DFT results

We ran MACE-MPA-0 (machine-learned potential) on Hg4S3Se in Cm, #8 and found that its cell volume per atom is 28.1 Å3/atom.

We ran optPBE-vdW on P at the C position (site 2 of 4) in C2Si3Sn in P3m1, #156 (site fraction 1/12) (remark: doubtful: it includes the strain energy of another functional's geometry) and found that its substitutional energy is -1.33 eV.

When a neutral Pb interstitial in BaO6OsPb in P312, #149 (27-atom simulation cell) is calculated with DD-r2SCANH, the total magnetization of the cell is 2 Bohr magnetons and the largest atomic spin magnetic moment is 0.526 Bohr magnetons.

When a neutral S vacancy (next to 6 Sc) in C2S2Sc3Y in P3m1, #156 (32-atom simulation cell) is calculated with HSE06, the theoretical energy of the lowest unoccupied state relative to the highest occupied state is 0.000 eV.

When Bi at the Te position (site 5 of 5) in Ge2Sb4Se3Te5 in Cm, #8 (site fraction 1/15) is calculated with mBEEF (remark: doubtful: it includes the strain energy of another functional's geometry), the substitutional energy is 0.52 eV.

When Cu at the Au position in AuRu2Y3 in P4/mmm, #123 (site fraction 1/4) is calculated with PBEsol, the substitutional energy is 1.30 eV.

We ran MACE-MPA-0 (machine-learned potential) on Se at the Sb position in a sheet of GeSbTe3 (site fraction 1/8) and found that its substitutional energy is 1.06 eV.

We ran PET-MAD-S 1.6 (machine-learned potential) on BGa2In2NP4 in Cm, #8 and found that its transverse sound velocity v_t of the polycrystalline aggregate is 3.250 km/s and its θ_D from the mean sound velocity is 409.2 K.